Computed values

Ga/Ta-substituted CaTiO3 in the perovskite structure (1 Ti-site Ga and 1 Ti-site Ta per 8 f.u.) (lowest-energy configuration found, zero stress, space group P1, pseudocubic axes with a ≤ b ≤ c) was studied in DFT (LDA) (remark: not checked against measurements; includes local shifts around the defects), where its mean Ti polar displacement ⟨u_a⟩ equals 0.004 Å, its b component of the average Ti polar displacement equals 0.001 Å and its average c-axis polar displacement of titanium atoms equals 0.012 Å.

a periodic (100) heterostructure of rutile-structured TiO2 and ZrO2 (7/1 cation-plane sequence, zero-stress P2 structure, undistorted rutile reference frame) was studied in DFT-PBEsol (remark: not checked against measurements; the rutile cell can't hold a distortion that may lower it; functionals disagree on whether it's polar; undoped rutile TiO2 comes out much too soft), where its mean Ti polar displacement ⟨u_a⟩ equals 0.000 Å, its b component of the average Ti polar displacement equals 0.000 Å and its average c-axis polar displacement of titanium atoms equals 0.096 Å.

Within DFT-PBEsol, Ruddlesden-Popper Ba5Ti4O13 (stress-free, space group Fmm2, the ideal Ruddlesden-Popper cell's axes a ≤ b) (remark: not checked against measurements) is found to have a mean Ti polar displacement ⟨u_a⟩ of 0.101 Å, a b component of the average Ti polar displacement of 0.101 Å and an average c-axis polar displacement of titanium atoms of 0.000 Å.

Within r2SCAN+rVV10, antimony-doped TiO2 (anatase) with titanium vacancies (Ti sites per 16 f.u.: 4 substituted, 1 empty) (relaxed to zero stress, lowest-energy configuration sampled, SG P1, axes as in ideal anatase, a ≤ b) (remark: not checked against measurements; includes local shifts around the defects) is found to have a mean Ti polar displacement ⟨u_a⟩ of 0.009 Å, a b component of the average Ti polar displacement of 0.007 Å, an average c-axis polar displacement of titanium atoms of 0.000 Å and a formal-charge ionic polarization of 1.4 μC/cm².